Computed values

[r2SCAN meta-GGA] NiPd6V2 [Fmmm]: vanadium electric field gradient (V_zz) = 1.14 ×10²¹ V/m², EFG asymmetry parameter η at the V site = 0.46, modulus of the vanadium nuclear quadrupole coupling e²Qq/h = 1.44 MHz, highest ν_NQR(V) = 0.302 MHz, nickel electric field gradient (V_zz) = -3.13 ×10²¹ V/m², EFG asymmetry parameter η at the Ni site = 0.72